Q: What does PBEsol give for tetragonal CoCuIn (I4mm, tetragonal)?
A: The elastic stiffness constant C13 is 138.7 GPa, the elastic stiffness constant C33 is 169.3 GPa, the elastic stiffness constant C44 is 83.58 GPa, the polycrystalline Poisson's ratio ν (Hill average) is 0.356, the longitudinal acoustic velocity (polycrystalline average) is 4.716 km/s and the polycrystalline transverse sound velocity is 2.232 km/s.

Q: What does PBEsol give for RbKNaP (P63mc)?
A: The elastic stiffness constant C13 is 10.29 GPa, the elastic stiffness constant C33 is 21.88 GPa, the elastic stiffness constant C44 is 10.17 GPa, the median of the energy distribution of optical transitions is 2.661 eV, the polycrystalline Poisson's ratio ν (Hill average) is 0.252 and the longitudinal acoustic velocity (polycrystalline average) is 3.596 km/s.

Q: What does PBEsol give for rhombohedral Mo2ZnC (R-3m, rhombohedral)?
A: The elastic stiffness constant C13 is 152.9 GPa, the elastic stiffness constant C33 is 269.5 GPa, the elastic stiffness constant C44 is 62.17 GPa, the polycrystalline Poisson's ratio ν (Hill average) is 0.315, the longitudinal acoustic velocity (polycrystalline average) is 5.874 km/s and the polycrystalline transverse sound velocity is 3.055 km/s.

Task: estimate the PBEsol result for tetragonal Mn2Ru4SiGe (P4/mmm, tetragonal).
Answer: elastic stiffness constant C13 199.7 GPa, elastic stiffness constant C33 394.7 GPa, elastic stiffness constant C44 155.2 GPa, largest local magnetic moment (spin contribution) 3.046 μ_B, polycrystalline Poisson's ratio ν (Hill average) 0.290 and longitudinal acoustic velocity (polycrystalline average) 6.614 km/s

Task: estimate the N12 result for hexagonal KBaSb (P-62m, hexagonal).
Answer: elastic stiffness constant C13 12.69 GPa, elastic stiffness constant C33 40.47 GPa, elastic stiffness constant C44 13.38 GPa, polycrystalline Poisson's ratio ν (Hill average) 0.262, longitudinal acoustic velocity (polycrystalline average) 3.004 km/s and polycrystalline transverse sound velocity 1.707 km/s

Q: What does PBEsol give for tetragonal MnPd2Pt9 (P4/mmm, tetragonal) (lattice fixed to that of MnCo2Pt9)?
A: The elastic stiffness constant C13 is 265.2 GPa, the elastic stiffness constant C33 is 405.1 GPa, the elastic stiffness constant C44 is 123.7 GPa, the largest local magnetic moment (spin contribution) is 3.592 μ_B, the polycrystalline Poisson's ratio ν (Hill average) is 0.358 and the longitudinal acoustic velocity (polycrystalline average) is 4.756 km/s.

Q: What does r²SCAN give for tetragonal Fe5BGe2 (I4/mcm, tetragonal)?
A: The elastic stiffness constant C13 is 84.76 GPa, the elastic stiffness constant C33 is 284.7 GPa, the elastic stiffness constant C44 is 54.53 GPa, the largest local magnetic moment (spin contribution) is 2.467 μ_B, the polycrystalline Poisson's ratio ν (Hill average) is 0.293 and the longitudinal acoustic velocity (polycrystalline average) is 5.356 km/s.

Task: estimate the r²SCAN result for tetragonal Pd2AuIn (P4/mmm, tetragonal).
Answer: elastic stiffness constant C13 131.6 GPa, elastic stiffness constant C33 205.9 GPa, elastic stiffness constant C44 75.99 GPa, polycrystalline Poisson's ratio ν (Hill average) 0.337, longitudinal acoustic velocity (polycrystalline average) 4.198 km/s and polycrystalline transverse sound velocity 2.082 km/s

Q: What does PBEsol give for tetragonal NbFe2Ni5 (I4/mmm, tetragonal) (lattice fixed to that of CrFe2Ni5)?
A: The elastic stiffness constant C13 is 237.9 GPa, the elastic stiffness constant C33 is 392.2 GPa, the elastic stiffness constant C44 is 168.1 GPa, the largest local magnetic moment (spin contribution) is 2.164 μ_B, the polycrystalline Poisson's ratio ν (Hill average) is 0.325 and the longitudinal acoustic velocity (polycrystalline average) is 6.675 km/s.

Q: What does PBEsol give for rhombohedral ZnSnS3 (R-3, rhombohedral)?
A: The elastic stiffness constant C13 is 12.78 GPa, the elastic stiffness constant C33 is 24.32 GPa, the elastic stiffness constant C44 is 4.92 GPa and the polycrystalline Poisson's ratio ν (Hill average) is 0.298.

Q: What does HSE06 give for tetragonal Sc2HfIn (P4/mmm, tetragonal)?
A: The elastic stiffness constant C13 is 69.25 GPa, the elastic stiffness constant C33 is 90.82 GPa, the elastic stiffness constant C44 is 85.80 GPa, the polycrystalline Poisson's ratio ν (Hill average) is 0.250, the longitudinal acoustic velocity (polycrystalline average) is 4.504 km/s and the polycrystalline transverse sound velocity is 2.599 km/s.

Q: What does LDA give for rhombohedral KHfS2 (R-3m, rhombohedral)?
A: The elastic stiffness constant C13 is 45.08 GPa, the elastic stiffness constant C33 is 119.6 GPa, the elastic stiffness constant C44 is 50.36 GPa, the polycrystalline Poisson's ratio ν (Hill average) is 0.244, the longitudinal acoustic velocity (polycrystalline average) is 4.784 km/s and the polycrystalline transverse sound velocity is 2.784 km/s.